Q: What does r2SCAN give for tetragonal In<sub>2</sub>AuCuPd<sub>2</sub>Zr<sub>2</sub> (P-4m2)?
A: The absorption cross section per particle volume (C<sub>abs</sub>/V) for a small sphere immersed in water, 400 to 700 nm is 15 μm²/μm³ and the absorption cross section per particle volume (C<sub>abs</sub>/V) for a small sphere immersed in water, 700 to 1350 nm is 6.5 μm²/μm³.

Q: What does r2SCAN give for tetragonal PdNi<sub>6</sub>Co (P4/mmm)?
A: The reflectivity at 450 nm is 67 %, the reflectivity at 550 nm is 70 %, the reflectivity at 633 nm is 72 % and the reflectivity at 650 nm is 73 %.

Task: estimate the r2SCAN result for monoclinic VHfAgO<sub>5</sub> (C2/c).
Answer: enthalpy of formation -2.55 eV atom⁻¹

Task: estimate the r²SCAN+rVV10 shifted to the HSE06 gap result for triclinic C<sub>11</sub>H<sub>15</sub>N<sub>3</sub>O<sub>7</sub> (P-1).
Answer: refractive index at 589 nm in a direction 27° from the a axis 1.51, index of refraction at 589 nm for light polarized 58° from the c-axis 1.96 and RI at 589 nm (vibration direction 30° from b) 2.10